Computed values

| Formula | Space group | System | Method | Result |
|---|---|---|---|---|
| Hg2Zn3S3Se2 | Cm, monoclinic | - | DFT-PBE | atomic volume 24.2 Å³ per atom |
| NaSi2N3 | Cmc2_1, orthorhombic | - | PET-OMat-S (machine-learned potential) | E_form -1.08 eV atom⁻¹ |
| K2PdAs2(100) | Cmcm, orthorhombic | 13.2 Å slab | DFT-HSE06 | computed electronic band gap 1.06 eV |
| PdTeSe(11-20) | P3m1, trigonal | 7.8 Å slab | PET-OMat-S (machine-learned potential) | E_surf 0.59 J m-2 |
| ZrTa2C3 | Pmmn, orthorhombic | neutral missing Zr atom, calculated in a cell of 24 atoms | DFT-PBE | near-Fermi-level density of states (DOS, window half-width ≈ 0.4 eV) 0.282 states/eV per atom |
| Fe4CoPt2Ni | Amm2, orthorhombic | substitutional Ga impurity at the Pt site (site 1 of 2), 25% Ga substitution | DFT-PBEsol | length of lattice vector a 4.154 Å; cell parameter along the b axis 5.118 Å; c-axis lattice parameter 8.942 Å; ⟨d_NN⟩ (dopant site, 12-fold coordination) 2.564 Å; change in average atomic volume -1.899 % |
| Ga3Al2As5 | Cm, monoclinic | substitutional Si impurity at the Ga site (site 1 of 3), 1 in every 9 substituted | SevenNet-l3i5 (machine-learned potential) | substitution energy 0.85 eV |
| NaAgO | I4/mmm, tetragonal | neutral Li interstitial, 36-atom cell, chemical potentials of the pure elements | PET-OMat-S+D3(BJ) (machine-learned potential) | E_f -1.45 eV |